{"compound": "K3Cu2RhF9", "space_group": "P-3m1", "method": "HSE06", "calculated energy gap [eV]": 0.0}
{"compound": "CaIrGa4", "space_group": "Cmcm, no. 63", "method": "r2SCAN", "calculated energy gap [eV]": 0.0}